formula & system & method & remark & oxygen-17 quadrupolar coupling C_Q [MHz] \\
\hline
low-density amorphous InGaZnO4 (5.53 g/cm³) & O atom (bonded to 1 In, 1 Ga and 1 Zn at 1.82 to 2.15 Å), defect-free, melt-quenched sample 4 & r2SCAN with semicore states & such values missed their lab check; a learned potential made the glass & 5.86 \\